Calculated properties

[r2SCAN meta-GGA] amorphous In-Ga oxide (In:Ga = 1:1), O atom (bonded to 1 In and 2 Ga; 3.98 Å from the defect) at interstitial H (charge -1; as a hydroxyl; nearest metals In at 2.4 Å, In at 2.5 Å, Ga at 2.8 Å, In at 2.9 Å and In at 3.0 Å) (remark: not checked against measurements; a learned potential made the glass; it may ionize in a larger cell; metals trap two of the electrons, and in HSE06 such forms are almost never as stable as charge +1; includes a lasting rearrangement of the glass; without the cell's charged background, about 0.2 eV higher per unit of positive charge; with the core hole its sign may differ): initial-state O 1s core-level shift (CLS) from the mean O binding energy in the defect-free film = 0.06 eV, O 1s binding energy shift in the initial-state approximation, relative to the same atom without the defect = -0.32 eV
[r2SCAN meta-GGA] amorphous InGaZnO₄ with a low mass density of 5.24 g cm⁻³, O atom (bonded to 1 In, 1 Ga and 1 Zn; 2.50 Å from the defect) at interstitial H (charge +1; as a hydroxyl; nearest metals Ga at 2.4 Å, Zn at 2.5 Å, In at 2.9 Å, Zn at 2.9 Å and Zn at 3.0 Å) (remark: not checked against measurements; a learned potential made the glass; includes a lasting rearrangement of the glass; without the cell's charged background, about 0.2 eV higher per unit of positive charge; with the core hole its sign may differ): initial-state O 1s core-level shift (CLS) from the mean O binding energy in the defect-free film = 0.21 eV, O 1s binding energy shift in the initial-state approximation, relative to the same atom without the defect = 0.38 eV
[r2SCAN meta-GGA] a-InGaZnO (In:Ga:Zn = 1:3:6), O atom (bonded to 1 In and 3 Zn; 2.90 Å from the defect) at an O vacancy (charge +2; the missing O was bonded to 1 In and 2 Zn; nearest metals In at 2.3 Å, Zn at 2.6 Å, Zn at 2.9 Å, Zn at 2.9 Å and Zn at 3.1 Å) (remark: not checked against measurements; a learned potential made the glass; without the cell's charged background, about 0.2 eV higher per unit of positive charge; with the core hole its sign may differ): initial-state O 1s core-level shift (CLS) from the mean O binding energy in the defect-free film = 0.42 eV, O 1s binding energy shift in the initial-state approximation, relative to the same atom without the defect = 0.12 eV
[r2SCAN meta-GGA] a-InGaZnO (In:Ga:Zn = 1:2:1), O atom (bonded to 1 In and 2 Ga; 3.65 Å from the defect) at an O vacancy holding one H (charge -1; as H on metal; the missing O was bonded to 1 In and 2 Ga; nearest metals Ga at 1.9 Å, In at 2.5 Å, Ga at 2.7 Å, In at 3.0 Å and In at 3.6 Å) (remark: not checked against measurements; a learned potential made the glass; metals trap two of the electrons, and in HSE06 such forms are almost never as stable as charge +1; includes a lasting rearrangement of the glass; without the cell's charged background, about 0.2 eV higher per unit of positive charge; with the core hole its sign may differ): initial-state O 1s core-level shift (CLS) from the mean O binding energy in the defect-free film = 0.27 eV, O 1s binding energy shift in the initial-state approximation, relative to the same atom without the defect = -0.29 eV
[r2SCAN meta-GGA] amorphous Ga₂O₃, O atom (bonded to 3 Ga; 3.22 Å from the defect) at an O vacancy holding one H (charge -1; as H on metal; the missing O was bonded to 3 Ga; nearest metals Ga at 1.6 Å, Ga at 1.9 Å, Ga at 2.4 Å, Ga at 3.2 Å and Ga at 3.5 Å) (remark: not checked against measurements; a learned potential made the glass; metals trap two of the electrons, and in HSE06 such forms are almost never as stable as charge +1; without the cell's charged background, about 0.2 eV higher per unit of positive charge; with the core hole its sign may differ): initial-state O 1s core-level shift (CLS) from the mean O binding energy in the defect-free film = 0.12 eV, O 1s binding energy shift in the initial-state approximation, relative to the same atom without the defect = 0.06 eV
[r2SCAN meta-GGA] a-InGaZnO (In:Ga:Zn = 2:1:2), O atom (bonded to 1 In, 1 Ga and 2 Zn; 3.45 Å from the defect) at interstitial H (charge -1; as a hydroxyl; nearest metals Ga at 2.5 Å, Ga at 2.6 Å, Zn at 2.7 Å, Zn at 2.7 Å and Zn at 3.0 Å) (remark: not checked against measurements; a learned potential made the glass; it may ionize in a larger cell; metals trap two of the electrons, and in HSE06 such forms are almost never as stable as charge +1; includes a lasting rearrangement of the glass; without the cell's charged background, about 0.2 eV higher per unit of positive charge; with the core hole its sign may differ): initial-state O 1s core-level shift (CLS) from the mean O binding energy in the defect-free film = 0.18 eV, O 1s binding energy shift in the initial-state approximation, relative to the same atom without the defect = -0.29 eV
[r2SCAN meta-GGA] amorphous In₂O₃, O atom (bonded to 4 In; 3.41 Å from the defect) at interstitial H (charge -1; as a hydroxyl; nearest metals In at 2.6 Å, In at 2.7 Å, In at 2.7 Å, In at 2.8 Å and In at 2.9 Å) (remark: not checked against measurements; a learned potential made the glass; it may ionize in a larger cell; metals trap two of the electrons, and in HSE06 such forms are almost never as stable as charge +1; without the cell's charged background, about 0.2 eV higher per unit of positive charge; with the core hole its sign may differ): initial-state O 1s core-level shift (CLS) from the mean O binding energy in the defect-free film = 0.21 eV, O 1s binding energy shift in the initial-state approximation, relative to the same atom without the defect = 0.00 eV
[r2SCAN meta-GGA] amorphous In-Ga-Zn oxide (In:Ga:Zn = 4:1:1), O atom (bonded to 1 In and 2 Ga; 3.12 Å from the defect) at interstitial H (charge -1; as H on metal; nearest metals In at 1.8 Å, Zn at 2.1 Å, In at 2.6 Å, Zn at 2.8 Å and In at 3.0 Å) (remark: not checked against measurements; a learned potential made the glass; usually not the lowest form at this charge; without the cell's charged background, about 0.2 eV higher per unit of positive charge; with the core hole its sign may differ): initial-state O 1s core-level shift (CLS) from the mean O binding energy in the defect-free film = 0.35 eV, O 1s binding energy shift in the initial-state approximation, relative to the same atom without the defect = 0.20 eV
[PBEsol on HSE06 geometries] amorphous Al₂O₃ film on amorphous In₃GaZn₂O₈, model's only O atom bonded to two Zn and one In in the amorphous In3GaZn2O8 in a stack (remark: atoms' shifts narrowly missed their lab check; one small model of the interface): O 1s initial-state CLS with respect to the average line position in the a-In₃GaZn₂O₈ interior = -0.53 eV
[r2SCAN meta-GGA] amorphous In-Zn-O with In:Zn = 1:3, O atom (bonded to 1 In and 3 Zn; 3.44 Å from the defect) at an O vacancy (charge +2; the missing O was bonded to 3 In and 1 Zn; nearest metals In at 2.0 Å, In at 2.2 Å, In at 2.6 Å, Zn at 2.8 Å and Zn at 2.9 Å) (remark: not checked against measurements; a learned potential made the glass; includes a lasting rearrangement of the glass; without the cell's charged background, about 0.2 eV higher per unit of positive charge; with the core hole its sign may differ): initial-state O 1s core-level shift (CLS) from the mean O binding energy in the defect-free film = 0.01 eV, O 1s binding energy shift in the initial-state approximation, relative to the same atom without the defect = -0.13 eV
[r2SCAN meta-GGA] amorphous In-Zn-O with In:Zn = 1:5, O atom (bonded to 1 In and 3 Zn; 3.83 Å from the defect) at interstitial H (charge +1; as a hydroxyl; nearest metals Zn at 2.4 Å, Zn at 2.5 Å, Zn at 2.5 Å, Zn at 2.6 Å and Zn at 2.7 Å) (remark: not checked against measurements; a learned potential made the glass; includes a lasting rearrangement of the glass; without the cell's charged background, about 0.2 eV higher per unit of positive charge; with the core hole its sign may differ): initial-state O 1s core-level shift (CLS) from the mean O binding energy in the defect-free film = 0.21 eV, O 1s binding energy shift in the initial-state approximation, relative to the same atom without the defect = 0.07 eV
[r2SCAN meta-GGA] amorphous In-Ga-O with In:Ga = 1:5, O vacancy holding one H (charge -1; with two electrons trapped on metals) (remark: not checked against measurements; a learned potential made the glass; without the cell's charged background, about 0.2 eV higher per unit of positive charge; with the core hole its sign may differ; some sites include a lasting rearrangement of the glass; most sites are probably less stable than at charge +1): initial-state O 1s binding energy shift (averaged over O atoms within 4 Å of the defect, relative to the same atoms in the defect-free structure, mean of 6 sites) = -0.09 eV, lowest of 6 per-site averages of the initial-state O 1s XPS binding energy shift for oxygen within 4 Å of the defect, with respect to the same atoms in its absence = -0.21 eV, initial-state O 1s BE shift (avg. over O within 4 Å of the defect vs. same atoms without it, max. of 6 sites) = 0.08 eV
[r2SCAN meta-GGA] a-InGaZnO (In:Ga:Zn = 2:1:1), O atom (bonded to 2 In, 1 Ga and 1 Zn; 3.40 Å from the defect) at interstitial H (charge +1; as a hydroxyl; nearest metals In at 2.6 Å, In at 2.7 Å, In at 2.7 Å, Zn at 2.8 Å and Ga at 3.2 Å) (remark: not checked against measurements; a learned potential made the glass; without the cell's charged background, about 0.2 eV higher per unit of positive charge; with the core hole its sign may differ): initial-state O 1s core-level shift (CLS) from the mean O binding energy in the defect-free film = 0.05 eV, O 1s binding energy shift in the initial-state approximation, relative to the same atom without the defect = 0.09 eV
[r2SCAN meta-GGA] amorphous In-Ga-O with In:Ga = 2:1, O atom (bonded to 2 In and 1 Ga; 2.96 Å from the defect) at interstitial H (charge +1; as a hydroxyl; nearest metals Ga at 2.3 Å, Ga at 2.5 Å, In at 2.7 Å, In at 3.1 Å and In at 3.3 Å) (remark: not checked against measurements; a learned potential made the glass; includes a lasting rearrangement of the glass; without the cell's charged background, about 0.2 eV higher per unit of positive charge; with the core hole its sign may differ): initial-state O 1s core-level shift (CLS) from the mean O binding energy in the defect-free film = -0.09 eV, O 1s binding energy shift in the initial-state approximation, relative to the same atom without the defect = -0.15 eV
[r2SCAN meta-GGA] amorphous In-Zn oxide (In:Zn = 5:1), O atom (neighbours In at 2.15 Å (which has 5 O), In at 2.19 Å (5 O), In at 2.23 Å (5 O), In at 2.62 Å (5 O); 1.94 Å from the defect) at an O vacancy (charge 0; the missing O was bonded to 4 In; nearest metals In at 2.0 Å, In at 2.1 Å, In at 2.3 Å, In at 2.4 Å and In at 3.5 Å) (remark: not checked against measurements; a learned potential made the glass; it may ionize in a larger cell; with the core hole its sign may differ): initial-state O 1s core-level shift (CLS) from the mean O binding energy in the defect-free film = 0.55 eV, O 1s binding energy shift in the initial-state approximation, relative to the same atom without the defect = 0.87 eV
[r2SCAN meta-GGA] amorphous Ga-Zn oxide (Ga:Zn = 2:1), O atom (bonded to 2 Ga and 1 Zn; 3.85 Å from the defect) at an O vacancy holding two H (charge 0; as two H on metals; the missing O was bonded to 3 Ga; nearest metals Ga at 1.9 Å, Ga at 2.0 Å, Ga at 2.4 Å, Ga at 3.3 Å and Ga at 3.4 Å) (remark: not checked against measurements; a learned potential made the glass; with the core hole its sign may differ): initial-state O 1s core-level shift (CLS) from the mean O binding energy in the defect-free film = -0.42 eV, O 1s binding energy shift in the initial-state approximation, relative to the same atom without the defect = 0.01 eV